Compound & System & Method & Remark & Dissociation energy at 0 K [eV] \\
\hline
gas-phase dissociation InPhCl2⁺ → InCl2 + Ph⁺ & - & ωB97M-V//ωB97X-D3(BJ) & not checked against measurements & 1.93 \\
gas-phase fragmentation reaction [TeO$_{2}$(OH)$_{2}$]⁺ → [OH]⁺ + TeO$_{2}$(OH) & - & ωB97M-V//ωB97X-D3(BJ) & not checked against measurements & 4.68 \\
gas-phase dissociation iPrOH⁺ → OiPr⁺ (rearranged) + H & parent molecule: isopropanol & ωB97M-V//ωB97X-D3(BJ) & not checked against measurements & 0.15 \\
unimolecular gas-phase decomposition of the rearranged MoOS$_{2}$ monocation to MoS$_{2}$⁺ + O & - & ωB97M-V//ωB97X-D3(BJ) & not checked against measurements; unsure, as CCSD(T) disagrees; spin-contaminated & 5.63 \\
gas-phase dissociation i-C4H10⁺ → tBu⁺ + H & parent molecule: isobutane & ωB97M-V//ωB97X-D3(BJ) & not checked against measurements & 0.43 \\
reaction CrOCl$_{2}$⁺(g) → CrOCl⁺(g) + Cl(g) & - & ωB97M-V//ωB97X-D3(BJ) & not checked against measurements; a ground state's spin is unsure & 2.12 \\
gas-phase dissociation Mo(Me-amd)2⁺ → Mo(Me-amd) + Me-amd⁺ (rearranged) & Me-amd: N,N'-dimethylacetamidinato & ωB97M-V//ωB97X-D3(BJ) & not checked against measurements & 7.55 \\
gas-phase dissociation SnCl3(NHtBu)⁻ → SnCl2(NHtBu)⁻ + Cl & - & ωB97M-V//ωB97X-D3(BJ) & not checked against measurements & 2.16 \\
gas-phase dissociation ZnCl(OPh)⁻ → Zn(OPh)⁻ + Cl & - & ωB97M-V//ωB97X-D3(BJ) & not checked against measurements & 3.35 \\
gas-phase dissociation AlHMeCl⁻ → AlHCl⁻ + CH3 & - & ωB97M-V//ωB97X-D3(BJ) & not checked against measurements & 2.29 \\
the gas-phase dissociation CH3CHF⁺ → C2H3F + H⁺ & parent molecule: 1-fluoroethyl radical & ωB97M-V//ωB97X-D3(BJ) & not checked against measurements & 7.22 \\
the gas-phase dissociation PdS⁻ → Pd⁻ + S & - & ωB97M-V//ωB97X-D3(BJ) & not checked against measurements & 4.00 \\
gas-phase dissociation BEtCl2⁻ → BCl2 + C2H5⁻ & - & ωB97M-V//ωB97X-D3(BJ) & not checked against measurements; the ion is at best metastable & 4.68 \\
reaction FCN⁺(g) → CF⁺(g) + N(g) & parent molecule: cyanogen fluoride & ωB97M-V//ωB97X-D3(BJ) & not checked against measurements & 3.27 \\
dissociation of SiClBr$_{2}$I⁻ into SiClBr$_{2}$ and I⁻ in the gas phase & - & ωB97M-V//ωB97X-D3(BJ) & not checked against measurements & 1.44 \\
gas-phase dissociation MoO2MeCl⁻ → Mo(O)MeCl⁻ + O & - & ωB97M-V//ωB97X-D3(BJ) & not checked against measurements; unsure, as CCSD(T) disagrees & 6.80 \\
gas-phase dissociation Ru(CO)3(tBu-dad)⁺ → Ru(CO)3⁺ + tBu-dad & tBu-dad: 1,4-di-tert-butyl-1,4-diazabutadiene & ωB97M-V//ωB97X-D3(BJ) & not checked against measurements; far from the other functionals & 3.75 \\
gas-phase dissociation AlMe2(SMe)⁺ → AlMe2⁺ + SMe & - & ωB97M-V//ωB97X-D3(BJ) & not checked against measurements & 1.44 \\
gas-phase dissociation SnF4(OMe2)⁺ (in loosely held pieces) → SnF3(OMe2) + F⁺ & - & ωB97M-V//ωB97X-D3(BJ) & not checked against measurements & 11.78 \\
SiH$_{3}$(NCO)⁺ → SiH$_{3}$⁺ + NCO (gas phase) & - & ωB97M-V//ωB97X-D3(BJ) & not checked against measurements & 2.18 \\
SeBr$_{2}$⁻(g) → SeBr⁻(g) + Br(g) & - & ωB97M-V//ωB97X-D3(BJ) & not checked against measurements & 1.93 \\
dissociation of gaseous SiFI3⁺ into SiI3 and F⁺ & - & ωB97M-V//ωB97X-D3(BJ) & not checked against measurements & 14.18 \\
Mo(O)H⁻(g) → MoH⁻(g) + O(g) & - & ωB97M-V//ωB97X-D3(BJ) & not checked against measurements; a ground state's spin is unsure & 6.46 \\
dissociation of GaF$_{2}$Br⁻ into GaFBr and F⁻ in the gas phase & - & ωB97M-V//ωB97X-D3(BJ) & not checked against measurements & 3.65 \\
gas-phase dissociation SiMe3(OPh)⁺ → SiMe3 + OPh⁺ & - & ωB97M-V//ωB97X-D3(BJ) & not checked against measurements & 5.12 \\
dissociation of GeH$_{3}$(NCO)⁻ into GeH$_{2}$(NCO) and H⁻ in the gas phase & - & ωB97M-V//ωB97X-D3(BJ) & not checked against measurements & 2.73 \\
OH neutral loss (SnO(OH)⁻ → SnO⁻, gas phase) & - & ωB97M-V//ωB97X-D3(BJ) & not checked against measurements & 4.08 \\
CO neutral loss (CoI(CO)$_{2}$⁻ → CoI(CO)⁻, gas phase) & - & ωB97M-V//ωB97X-D3(BJ) & not checked against measurements; unsure, as CCSD(T) disagrees; spin-contaminated & 0.79 \\
gas-phase decomposition of the SO(OH)⁻ anion to OH⁻ and neutral SO & - & ωB97M-V//ωB97X-D3(BJ) & not checked against measurements & 2.23 \\
dissociation of SnBr$_{3}$⁻ into SnBr$_{2}$ and Br⁻ in the gas phase & - & ωB97M-V//ωB97X-D3(BJ) & not checked against measurements & 2.16 \\
Sn + I⁻ dissociation channel of gas-phase SnI⁻ & - & ωB97M-V//ωB97X-D3(BJ) & not checked against measurements; an atom's spin-orbit lowering may be too small & 1.22 \\
formation of I⁺ and NiO by cleavage of the rearranged molecular ion NiOI⁺ in the gas phase & - & ωB97M-V//ωB97X-D3(BJ) & not checked against measurements; includes a large, rough spin-orbit shift; spin-contaminated; lacks the spin-orbit correction & 3.75 \\